Calculated properties

Formula & System & Theory & Remark & Result \\
\hline
shorted wurtzite-Al$_{0.67}$Sc$_{0.33}$N (0001) capacitor with W(110) as the lower and Al(111) as the upper electrode & 8 cation planes thick, ordered alloy with zigzag chains of the rarer cation, bcc W and fcc Al strained to fit the film, abrupt single-domain model, polarized toward the top interface, planes counted from the interface that the polarization points away from & r²SCAN+rVV10 & not checked against measurements & out-of-plane polar cation-anion offset in cation plane 1 0.53 Å; out-of-plane polar cation-anion offset in cation plane 2 0.51 Å; out-of-plane polar cation-anion offset in cation plane 3 0.51 Å; out-of-plane polar cation-anion offset in cation plane 4 0.51 Å; out-of-plane polar cation-anion offset in cation plane 5 0.51 Å; out-of-plane polar cation-anion offset in cation plane 6 0.50 Å \\
wurtzite Al$_{0.67}$Sc$_{0.33}$N(0001) film sandwiched between two Mo(110) electrodes under short-circuit boundary conditions & 8 cation planes thick, ordered alloy with zigzag chains of the rarer cation, bcc Mo strained to fit the film, abrupt single-domain model, with Al in place of the metal of the electrode's first plane at its top interface, polarized away from the top interface, planes counted from the interface that the polarization points away from & r²SCAN+rVV10 & not checked against measurements; an electrode reconstructed & out-of-plane polar cation-anion offset in cation plane 1 0.54 Å; out-of-plane polar cation-anion offset in cation plane 2 0.53 Å; out-of-plane polar cation-anion offset in cation plane 3 0.53 Å; out-of-plane polar cation-anion offset in cation plane 4 0.53 Å; out-of-plane polar cation-anion offset in cation plane 5 0.53 Å; out-of-plane polar cation-anion offset in cation plane 6 0.53 Å \\
polar Pca2_1 HfO$_2$(111) slab between the (0001) faces of two ruthenium electrodes shorted together & 6 cation planes thick, hcp Ru strained to fit the film, abrupt single-domain model, polarization counted from cubic fluorite, with 1 O removed for each outermost cation at its top interface, polarized toward the top interface, planes counted from the interface that the polarization points away from & r²SCAN+rVV10 & not checked against measurements & out-of-plane polar cation-anion offset in cation plane 1 0.12 Å; out-of-plane polar cation-anion offset in cation plane 2 0.15 Å; out-of-plane polar cation-anion offset in cation plane 3 0.15 Å; out-of-plane polar cation-anion offset in cation plane 4 0.15 Å; out-of-plane polar cation-anion offset in cation plane 5 0.13 Å \\
wurtzite Zn$_{0.67}$Mg$_{0.33}$O(0001) film sandwiched between two W(110) electrodes under short-circuit boundary conditions & 8 cation planes thick, ordered alloy with zigzag chains of the rarer cation, bcc W strained to fit the film, single domain, planes counted from the interface that the polarization points away from & r²SCAN+rVV10 & not checked against measurements; the electrode is strained by up to 5.7%; an interface reacted & out-of-plane polar cation-anion offset in cation plane 1 0.85 Å; out-of-plane polar cation-anion offset in cation plane 2 0.65 Å; out-of-plane polar cation-anion offset in cation plane 3 0.63 Å; out-of-plane polar cation-anion offset in cation plane 4 0.62 Å; out-of-plane polar cation-anion offset in cation plane 5 0.62 Å; out-of-plane polar cation-anion offset in cation plane 6 0.61 Å \\
tetragonal PbZr$_{0.5}$Ti$_{0.5}$O$_3$(001) thin film (space group P4mm) with chromium (001) top and bottom electrodes shorted together & 17 cation planes thick, ending in (Zr,Ti)O2, ordered alloy, bcc Cr strained to fit the film, abrupt single-domain model, planes counted from the interface that the polarization points away from & r²SCAN+rVV10 & not checked against measurements & out-of-plane polar cation-anion offset in cation plane 1 0.35 Å; out-of-plane polar cation-anion offset in cation plane 2 0.43 Å; out-of-plane polar cation-anion offset in cation plane 3 0.33 Å; out-of-plane polar cation-anion offset in cation plane 4 0.45 Å; out-of-plane polar cation-anion offset in cation plane 5 0.34 Å; out-of-plane polar cation-anion offset in cation plane 6 0.45 Å \\
polar Pca2_1 Hf$_{0.5}$Zr$_{0.5}$O$_2$(111) slab between the (0001) faces of two ruthenium electrodes shorted together & 6 cation planes thick, ordered alloy, hcp Ru strained to fit the film, abrupt single-domain model, polarization counted from cubic fluorite, with Nb in place of the metal of the electrode's first plane at its top interface, polarized away from the top interface, planes counted from the interface that the polarization points away from & r²SCAN+rVV10 & not checked against measurements & out-of-plane polar cation-anion offset in cation plane 1 0.26 Å; out-of-plane polar cation-anion offset in cation plane 2 0.22 Å; out-of-plane polar cation-anion offset in cation plane 3 0.22 Å; out-of-plane polar cation-anion offset in cation plane 4 0.22 Å; out-of-plane polar cation-anion offset in cation plane 5 0.22 Å; out-of-plane polar cation-anion offset in cation plane 6 0.27 Å \\
shorted Hf$_{0.5}$Zr$_{0.5}$O$_2$-based FeCAP (Pca21 phase, (111) orientation) with Pt(111) electrodes & 6 cation planes thick, ordered alloy, fcc Pt strained to fit the film, abrupt single-domain model, polarization counted from cubic fluorite, with 1/2 O removed for each outermost cation at its top interface, polarized toward the top interface, planes counted from the interface that the polarization points away from & r²SCAN+rVV10 & not checked against measurements; an electrode reconstructed & out-of-plane polar cation-anion offset in cation plane 1 0.11 Å; out-of-plane polar cation-anion offset in cation plane 2 0.16 Å; out-of-plane polar cation-anion offset in cation plane 3 0.15 Å; out-of-plane polar cation-anion offset in cation plane 4 0.15 Å; out-of-plane polar cation-anion offset in cation plane 5 0.16 Å \\
polar Pca2_1 ZrO$_2$(111) slab between the (0001) faces of two ruthenium electrodes shorted together & 6 cation planes thick, hcp Ru strained to fit the film, abrupt single-domain model, polarization counted from cubic fluorite, with 1/2 F added for each outermost cation at its top interface, polarized away from the top interface, planes counted from the interface that the polarization points away from & r²SCAN+rVV10 & not checked against measurements & out-of-plane polar cation-anion offset in cation plane 1 0.40 Å; out-of-plane polar cation-anion offset in cation plane 2 0.17 Å; out-of-plane polar cation-anion offset in cation plane 3 0.18 Å; out-of-plane polar cation-anion offset in cation plane 4 0.18 Å; out-of-plane polar cation-anion offset in cation plane 5 0.18 Å; out-of-plane polar cation-anion offset in cation plane 6 0.23 Å \\